Q: What does r2SCAN meta-GGA give for Cu₂Mg₃ in No. 148?
A: The small-sphere absorption in water over the 400–700 nm range is 10 μm²/μm³ and the small-sphere absorption in water over the 700–1350 nm range is 1.3 μm²/μm³.

Task: estimate the r2SCAN+rVV10 result for ScCa₂SrSe₄ in No. 10.
Answer: small-sphere absorption in water over the 400–700 nm range 2.3 μm²/μm³ and small-sphere absorption in water over the 700–1350 nm range 13 μm²/μm³

Q: What does r2SCAN meta-GGA give for Sn₄PtRh in No. 123?
A: The small-sphere absorption in water over the 400–700 nm range is 14 μm²/μm³ and the small-sphere absorption in water over the 700–1350 nm range is 6.5 μm²/μm³.

Task: estimate the r2SCAN meta-GGA result for GaZnBa in No. 2.
Answer: small-sphere absorption in water over the 400–700 nm range 14 μm²/μm³ and small-sphere absorption in water over the 700–1350 nm range 5.4 μm²/μm³

Q: What does r2SCAN meta-GGA give for Ga₂Zn₃Ca₂ in No. 12?
A: The small-sphere absorption in water over the 400–700 nm range is 17 μm²/μm³ and the small-sphere absorption in water over the 700–1350 nm range is 4.7 μm²/μm³.

Q: What does r2SCAN meta-GGA give for GaPtMg in No. 194?
A: The small-sphere absorption in water over the 400–700 nm range is 25 μm²/μm³ and the small-sphere absorption in water over the 700–1350 nm range is 2.7 μm²/μm³.

Task: estimate the r2SCAN meta-GGA result for CoDySi in No. 62.
Answer: small-sphere absorption in water over the 400–700 nm range 13 μm²/μm³ and small-sphere absorption in water over the 700–1350 nm range 5.7 μm²/μm³

Q: What does r2SCAN meta-GGA give for Ga₂WHf₂ in No. 127?
A: The small-sphere absorption in water over the 400–700 nm range is 12 μm²/μm³ and the small-sphere absorption in water over the 700–1350 nm range is 7.2 μm²/μm³.

Q: What does r2SCAN meta-GGA give for CuLaAs₂ in No. 139?
A: The small-sphere absorption in water over the 400–700 nm range is 14 μm²/μm³ and the small-sphere absorption in water over the 700–1350 nm range is 6.9 μm²/μm³.

Task: estimate the r2SCAN meta-GGA result for GaRu₂Sc₈ in No. 44.
Answer: small-sphere absorption in water over the 400–700 nm range 13 μm²/μm³ and small-sphere absorption in water over the 700–1350 nm range 4.8 μm²/μm³

Q: What does r2SCAN meta-GGA give for AlGa₂Co₃ in No. 123?
A: The small-sphere absorption in water over the 400–700 nm range is 20 μm²/μm³ and the small-sphere absorption in water over the 700–1350 nm range is 6.7 μm²/μm³.

Task: estimate the r2SCAN meta-GGA result for Ca2Mg3Au2In in Cm.
Answer: small-sphere absorption in water over the 400–700 nm range 19 μm²/μm³ and small-sphere absorption in water over the 700–1350 nm range 5.4 μm²/μm³

Task: estimate the r2SCAN meta-GGA result for Ag2InGa2 in P63/mmc.
Answer: small-sphere absorption in water over the 400–700 nm range 7.6 μm²/μm³ and small-sphere absorption in water over the 700–1350 nm range 2.8 μm²/μm³

Task: estimate the r2SCAN meta-GGA result for Ga₂Zn₂CaBa in No. 164.
Answer: small-sphere absorption in water over the 400–700 nm range 19 μm²/μm³ and small-sphere absorption in water over the 700–1350 nm range 4.9 μm²/μm³

Q: What does r2SCAN meta-GGA give for Ni₈HfY₃ in No. 160?
A: The small-sphere absorption in water over the 400–700 nm range is 15 μm²/μm³ and the small-sphere absorption in water over the 700–1350 nm range is 3.7 μm²/μm³.

Task: estimate the r2SCAN meta-GGA result for In₃Ag in No. 123.
Answer: small-sphere absorption in water over the 400–700 nm range 4.4 μm²/μm³ and small-sphere absorption in water over the 700–1350 nm range 1.1 μm²/μm³

Task: estimate the r2SCAN meta-GGA result for NbVFe2 in P4/mmm.
Answer: small-sphere absorption in water over the 400–700 nm range 12 μm²/μm³ and small-sphere absorption in water over the 700–1350 nm range 4.4 μm²/μm³

Q: What does r2SCAN meta-GGA give for Sn₄Pd₂Rh₂La₃ in No. 71?
A: The small-sphere absorption in water over the 400–700 nm range is 18 μm²/μm³ and the small-sphere absorption in water over the 700–1350 nm range is 7.0 μm²/μm³.

Task: estimate the r2SCAN meta-GGA result for Y5Pd6 in Cmmm.
Answer: small-sphere absorption in water over the 400–700 nm range 19 μm²/μm³ and small-sphere absorption in water over the 700–1350 nm range 6.9 μm²/μm³

Q: What does r2SCAN meta-GGA give for Ga₃Ag₈ in No. 12?
A: The small-sphere absorption in water over the 400–700 nm range is 17 μm²/μm³ and the small-sphere absorption in water over the 700–1350 nm range is 2.6 μm²/μm³.

Task: estimate the r2SCAN meta-GGA result for AlAu₃ in No. 12.
Answer: small-sphere absorption in water over the 400–700 nm range 19 μm²/μm³ and small-sphere absorption in water over the 700–1350 nm range 3.0 μm²/μm³

Q: What does r2SCAN meta-GGA give for BaCaSi in P-62m?
A: The small-sphere absorption in water over the 400–700 nm range is 16 μm²/μm³ and the small-sphere absorption in water over the 700–1350 nm range is 3.0 μm²/μm³.

Q: What does r2SCAN meta-GGA give for Ga₃PdSc₃Ge₂ in No. 189?
A: The small-sphere absorption in water over the 400–700 nm range is 11 μm²/μm³ and the small-sphere absorption in water over the 700–1350 nm range is 4.4 μm²/μm³.

Task: estimate the r2SCAN meta-GGA result for Li2Sc2PdPtAl2 in P-4m2.
Answer: small-sphere absorption in water over the 400–700 nm range 12 μm²/μm³ and small-sphere absorption in water over the 700–1350 nm range 10 μm²/μm³